First-principles data

When NiIr<sub>2</sub>(100) [Immm, orthorhombic] (12.1 Å thick film) is calculated with DFT-PBEsol, the surface energy is 3.14 J/m².

When Al<sub>2</sub>CuTi(11-20) [R-3m, rhombohedral] (5.6 Å thick film) is calculated with EAM (force field), the surface energy is 1.32 J/m².

We ran DFT-PBEsol on CrAuTe<sub>2</sub>(10-10) [R-3m, rhombohedral] (4.6 Å thick film) and found that its surface energy is 0.51 J/m².

We ran DFT-r2SCAN on CoSrTeO<sub>5</sub>(010) [C2/c, monoclinic] (9.4 Å thick film) and found that its surface energy is 1.64 J/m².